DFT results

| Crystal | Case | Theory | Remark | Result |
|---|---|---|---|---|
| bare copper(111) | reaction Co(CO)3(NO) → Co(CO)2(NO)* + CO* at a full inhibitor layer of butanethiol (bound by BuSH → C4H9S* + ½ H2; 6.1 per nm²), less one molecule per cell,, 1.48 nm² supercell, gas pressure 10 Pa | transition-state theory on optB88-vdW//r2SCAN+rVV10 | not checked against measurements; from a constrained structure, not a true saddle; the inhibitors move aside, over an unknown barrier; the top may be a constrained point on the way into the layer; with estimated vibrations | log10 of the rate constant from the adsorbed state in s⁻¹ at 250 °C -3.9 |
| amorphous HfO<sub>2</sub> with 6.7 OH/nm² | HfCl4 adsorbed on a full inhibitor layer of 1,2-ethanedithiol (bound by ethanedithiol + OH* → C2H5S2* + H2O; 3.3 per nm²), 1.19 nm² supercell, gas pressure 10 Pa | transition-state theory on HSE06-D3(BJ)//r2SCAN+rVV10 | not checked against measurements; one patch of a glass that a learned potential made; with estimated vibrations | log10 of the equilibrium site occupancy (fraction of sites) by the intact molecule at 250 °C, neglecting reactions -2.0 |
| bare ruthenium(0001) | reaction HfCp(NMe2)3 → C11H22HfN3* + H* (by C-H scission; HfCp(NMe2)3 = (cyclopentadienyl)tris(dimethylamido)hafnium) at a full inhibitor layer of butyltrihydroxysilane (bound by Si(nBu)(OH)3 → SiC4H11O3* + ½ H2; 5.1 per nm²), less one molecule per cell,, 1.57 nm² supercell | optB88-vdW//r2SCAN+rVV10 | not checked against measurements; a product has no bond to the surface, and might desorb; the reference layer relaxed to a lower form | ΔE<sub>r</sub> for forming the adsorbed products from the non-interacting reactants 0.41 eV |
| amorphous SiO<sub>2</sub> with 4.1 OH/nm² | reaction O-H* + Ni(dmap)2 → O-Ni(dmap)* + Hdmap (Ni(dmap)2 = bis(1-dimethylamino-2-propoxo)nickel), 1.45 nm² supercell, gas pressure 10 Pa | transition-state theory on optB88-vdW//r2SCAN+rVV10 | r2SCAN+rVV10 missed its lab check on sticking probabilities; a spin crossing wasn't calculated; a structure isn't fully relaxed; an unconfirmed saddle; its electronic state is in doubt; one patch of a glass that a learned potential made; the path was followed in a higher electronic state; the slab has a lower form; with estimated vibrations | log₁₀ of the net reaction rate per surface site (s⁻¹) at 150 °C, side reactions ignored -3.7; log₁₀ of the net reaction rate per surface site (s⁻¹) at 250 °C, side reactions ignored 0.9; log₁₀ of the net reaction rate per surface site (s⁻¹) at 350 °C, side reactions ignored 3.7; log₁₀ of the net reaction rate per surface site (s⁻¹) at 450 °C, side reactions ignored 4.1 |
| bare tungsten(110) | reaction CoCp2 → C10H9Co* + H* (by C-H scission; CoCp2 = bis(cyclopentadienyl)cobalt), 1.13 nm² supercell | rev-vdW-DF2//r2SCAN+rVV10 | not checked against measurements | ΔE<sub>r</sub> for forming the adsorbed products from the non-interacting reactants -4.45 eV |
| TiN(111):F (one F in each N site of the next layer to grow) | reaction F* + MoO2Cl2 → MoO2FCl2* (bound by one of its O in the place of that F), 0.93 nm² supercell | r2SCAN+rVV10 | this method missed its lab check on barriers; a higher saddle may lie on the way; the saddle may be that of another motion | E<sub>TS</sub> relative to the separated reactants -0.74 eV |